DFT results

MACE-MPA-0 (machine-learned potential) gives CuAu3Mg4 in #166 an incompressibility of 72 GPa. r2SCAN+SOC predicts that neutral v(S) (next to 2 Nb and 1 Re) in ReNbS2Te2 in #44 (periodic cell with 36 atoms) has a mean density of states in a window of roughly ±0.4 eV centred on E_F of 0.476 states/eV per atom.